First-principles data

Task: estimate the HSE06 hybrid DFT result for orthorhombic RaBe2Si2O7 (No. 31).
Answer: calculated Eg 7.30 eV

Task: estimate the HSE06 hybrid DFT result for monoclinic MgV2O2F6 (No. 5).
Answer: calculated Eg 3.25 eV

Q: What does r2SCAN meta-GGA give for orthorhombic La3Al3Si (No. 44)?
A: The calculated Eg is 0.00 eV.

Task: estimate the HSE06 hybrid DFT result for orthorhombic Ba2DyCu3O7 (remark: 4f levels left out).
Answer: calculated Eg 0.00 eV

Task: estimate the r2SCAN+U result for rhombohedral TlNi(CO3)2 (No. 148).
Answer: calculated Eg 0.19 eV

Task: estimate the HSE06 hybrid DFT result for Ac(CN2)F (P21/m).
Answer: calculated Eg 4.70 eV

Task: estimate the HSE06 hybrid DFT result for trigonal LaMgGaGe2 (No. 156).
Answer: calculated Eg 0.00 eV

Task: estimate the HSE06 hybrid DFT result for triclinic CsPuHBr6 (No. 1).
Answer: calculated Eg 2.04 eV